Calculated properties

In on Ga's site next to Mg on Ga's site in beta-Ga2O3 [C2/m] (charge 0, spin 1/2, on the Ga site with 6 O at a mean 2.00 Å and the Ga site with 6 O at a mean 2.00 Å, about C1 symmetry, nucleus: In with 6 O at 2.08 to 2.20 Å, part of the defect, 4.8 Å from the atom with the most spin) was studied in r²SCAN on HSE06 geometries (remark: the isotropic part lacks core polarization), where its indium-115 isotropic HFC constant equals -13.0 MHz and its ¹¹⁵In dipolar hyperfine coupling T (A∥ = A_iso + 2T) equals 0.56 MHz.

Within r²SCAN with a full core hole, an O atom (neighbours Ga at 1.88 Å (which has 4 O), In at 2.10 Å (6 O), In at 2.25 Å (5 O), Zn at 2.44 Å (5 O); 3.33 Å from the defect) at an O vacancy (charge +2; the missing O was bonded to 3 In and 1 Ga; nearest metals Ga at 2.0 Å, In at 2.3 Å, In at 2.4 Å, In at 2.9 Å and In at 3.5 Å) in amorphous In-Ga-Zn oxide (In:Ga:Zn = 10:1:1) (1 eV broadening, energy scale calibrated to ZnO's measured peak) (remark: not checked against measurements; a learned potential made the glass; includes a lasting rearrangement of the glass) is found to have a X-ray absorption cross-section σ at O K-edge peak 1 of 3 of 0.92 Mb, an O K-edge absorption cross section at the 2nd of 3 peaks of 0.91 Mb and an O K-edge XANES peak cross-section (peak 3 of 3) of 0.98 Mb.